Simulation summary

baddeleyite (ZrO2), point defect Tc_Zr, charge -1, spin 1, about C1 symmetry, nucleus: Zr with 7 O at 2.05 to 2.27 Å, 3.18 Å from the atom with the most spin by DD-PBE0 on HSE06 geometries (remark: hardly checked against measurements for such a metal; the isotropic part lacks core polarization) => axial hyperfine parameter b of ⁹¹Zr (defined by A∥ = a + 2b) -0.41 MHz